Calculated properties

Compound  Space group  Case  Method  Remark  Result
Mg2Ir2Al  Immm  neutral Ir vacancy, 30-atom cell, from the pure elements  r2SCAN  -  energy of formation 1.9 eV
Ba2ScPd4Sb3  P-4m2  neutral Sb vacancy (4-fold site), 30-atom cell  PBEsol  -  DOS within ~0.4 eV of EF 0.632 states/eV per atom
Sc₂BiS  Pmmn, No. 59  -  HSE06  -  calculated bandgap 0.0 eV
CaLa₂HfO₆  R3, No. 146  bismuth replacing hafnium (Bi_Hf), substituted fraction x = 1/4  AM05  doubtful: it includes the strain energy of another functional's geometry  ΔE_sub 8.2 eV
ordered ZrIn₀.₅Al₀.₅(100)  I4/mmm, No. 139  8.6 Å slab  HSE06  -  vacuum work function 3.9 eV
Bi2SbTe  R-3m  (11-20) surface, 9.2 Å film  r2SCAN  -  calculated bandgap 0.0 eV
LaAu₅  P6/mmm, No. 191  barium replacing lanthanum (Ba_La), substituted fraction x = 1/6  r2SCAN  -  unit-cell parameter a 5.624 Å; c lattice constant 4.663 Å; ⟨d⟩ from the doped site to its 6 NNs 3.330 Å; relative change in volume per atom 0.886 %
natisite-type Na₂TiGeO₅  -  neutral hydrogen in an interstitial position (Hᵢ), 36-atom supercell  r²SCAN+D3(BJ)  -  cell spin magnetic moment 1 Bohr magnetons; largest local spin magnetic moment μ_spin 0.645 Bohr magnetons
InAl₅(110)  P4/mmm, No. 123  6.3 Å slab  PBEsol  -  vacuum work function 4.4 eV
LaIrSiN  P4/nmm  Sb substituting for Ir, 1 in 8  r2SCAN  -  ΔE_sub 4.0 eV
SrPtIn  P213  (001) surface, 10.5 Å film  r2SCAN  -  vacuum work function 3.6 eV
SrPbSi  Pnma, No. 62  -  MACE-MPA-0 (machine-learned potential)  -  enthalpy of formation -0.2 eV atom⁻¹
RhMnSe₄  P2/m, No. 10  two-dimensional structure, 1 layer thick  PET-OMat-S (machine-learned potential)  doubtful: it includes the strain energy of another functional's geometry  enthalpy of formation -0.4 eV atom⁻¹
In₄Ga₃N₇  Cm, No. 8  carbon replacing nitrogen (C_N) (site 6 of 7), substituted fraction x = 1/21  r2SCAN  -  calculated HOMO-LUMO gap 0.000 eV
Ti₃Nb₂Al₂C₃  R3̄m, No. 166  neutral vacancy on the carbon sublattice (V_C) (next to 3 Nb and 3 Ti), 40-atom supercell, referenced to the pure elements  PBEsol  -  energy of formation 2.2 eV
BaRuIrGe₂  I4̄m2, No. 119  -  HSE06  -  calculated bandgap 0.0 eV